{"compound": "HfZrS4", "space_group": "P1", "method": "rev-vdW-DF2", "remark": "doubtful: it relaxed to a cell whose proportions differ from the given one's by over 8%", "energy relative to the C2/m ordering with 33% unlike pairs [meV/atom]": 0.199}